Computed values

Within r²SCAN + transition-state theory with r²SCAN vibrations, the Si vacancy on Pd-terminated Fe2P-type Pd2Si(11-20) (ideal cut, lowest-energy termination) (remark: this method missed its lab check on pure metals' adatoms; its lowest form is Pd vacancy plus Pd on Si's site; the vibrations may not be converged with the k-points; a lower path may exist; this ideal face wouldn't be stable in equilibrium; the crystal distorts easily, so it may depend on the cell; may be far off, as the crystal is nearly unstable) is found to have a log10[Dd (cm²/s)] along [001] at T = 300 °C of -7.2, a log10 of the mass-transfer surface diffusivity δs·Ds in cm^3/s along [001] at 100 °C, stoichiometric composition of -33.5, a log10 of the mass-transfer surface diffusivity δs·Ds in cm^3/s along [001] at 300 °C, stoichiometric composition of -26.3 and a log10 of the mass-transfer surface diffusivity δs·Ds in cm^3/s along [001] at 400 °C, stoichiometric composition of -24.2.
Ti-Si divacancy in TiSi [Pnma] was studied in PBEsol + transition-state theory with r²SCAN vibrations (remark: the same calculation in r2SCAN missed its lab check on diffusion in compounds; the path runs obliquely to this direction), where its log10 Dd ∥ c (defect diffusivity in cm²/s, T = 300 °C) equals -17.8.